DFT results

MgLa$_{2}$GeO$_{6}$ in R$\bar{3}$, (0001)-plane biaxial strain: -3%, cell clamped out of plane by r²SCAN => mean in-plane stress, positive in tension -14.38 GPa
Cd$_{3}$Hg$_{2}$ZnTe$_{6}$ in Cm, (001)-plane biaxial strain: +3%, cell clamped out of plane by r²SCAN => mean in-plane stress, positive in tension 2.483 GPa
Sb2InSn in P4/mmm, -2% biaxial strain in the (001) plane by PBEsol+D3(BJ)-ATM+SOC => mean in-plane stress, positive in tension -4.134 GPa
LaNd2SnO in P4/mmm, +2% biaxial strain in the (001) plane by r²SCAN => mean in-plane stress, positive in tension 2.043 GPa